[r2SCAN meta-GGA] Ba2H7Mn in Cm, using the Ba2ReH7 cell parameters (remark: without LO-TO splitting): highest Γ-point phonon frequency = 1810 cm^-1
[SevenNet-l3i5 (machine-learned potential)] SrAuP in P-6m2 (remark: without LO-TO splitting): highest Γ-point phonon frequency = 196 cm^-1
[GGA-PBEsol] CaO6Ta2 in C2/m (remark: without LO-TO splitting): highest Γ-point phonon frequency = 846 cm^-1
[GGA-PBEsol] Cs2Na3H5 in C2/m (remark: without LO-TO splitting): highest Γ-point phonon frequency = 809 cm^-1